Calculated properties

amorphous-phase InGaZnO4, O vacancy holding one H (charge 0; as H on metal; the missing O was bonded to 1 Ga and 2 Zn; nearest metals Zn at 1.8 Å, Ga at 1.9 Å, Zn at 2.0 Å, Zn at 2.7 Å and Zn at 3.3 Å) | DFT (r2SCAN) (remark: not checked against measurements; a learned potential made the glass; it may ionize in a larger cell; this form is never the stable one in HSE06) | standard deviation of the whole ESR pattern from In, Ga and H hyperfine splittings 98.7 mT | standard deviation of the whole ESR pattern from In, Ga and H hyperfine splittings (without the nucleus that adds most) 9.1 mT | participation ratio of the spin (as a share of a cell of about 170 atoms) 0.036
amorphous mixed oxide of indium, gallium and zinc in the atomic proportions 1:1:2, O vacancy (charge +1) | DFT (r2SCAN) (remark: not checked against measurements; a learned potential made the glass; such forms are almost never the stable ones; some sites may ionize in a larger cell; some sites aren't minima in HSE06) | standard deviation of the whole ESR pattern from In, Ga and H hyperfine splittings (mean over 37 sites) 167.1 mT | standard deviation of the whole ESR pattern from In, Ga and H hyperfine splittings (lowest of 37 sites) 17.0 mT | standard deviation of the whole ESR pattern from In, Ga and H hyperfine splittings (highest of 37 sites) 521.9 mT | scatter (1σ) of the standard deviation of the whole ESR pattern from In, Ga and H hyperfine splittings (over 37 sites) 148.5 mT
amorphous mixed oxide of indium, gallium and zinc in the atomic proportions 1:4:1, O vacancy (charge +1; the missing O was bonded to 2 Ga and 1 Zn; nearest metals Ga at 1.7 Å, Zn at 1.7 Å, Ga at 2.9 Å, Ga at 3.1 Å and Ga at 3.3 Å) | DFT (r2SCAN) (remark: not checked against measurements; a learned potential made the glass; this form is never the stable one in HSE06) | standard deviation of the whole ESR pattern from In, Ga and H hyperfine splittings 95.9 mT | standard deviation of the whole ESR pattern from In, Ga and H hyperfine splittings (without the nucleus that adds most) 8.1 mT | participation ratio of the spin (as a share of a cell of about 170 atoms) 0.033
a-In-Zn-O (cation ratio In:Zn = 1:2), O vacancy with one H 2.4 Å away (charge 0; as H on metal; the missing O was bonded to 2 In and 1 Zn; the metals nearest to the vacant site are In at 1.8 Å, Zn at 1.8 Å, In at 2.4 Å, In at 3.1 Å and Zn at 3.7 Å) | DFT (r2SCAN) (remark: not checked against measurements; a learned potential made the glass; this form is never the stable one in HSE06) | standard deviation of the whole ESR pattern from In, Ga and H hyperfine splittings 275.6 mT | standard deviation of the whole ESR pattern from In, Ga and H hyperfine splittings (without the nucleus that adds most) 7.6 mT | participation ratio of the spin (as a share of a cell of about 160 atoms) 0.061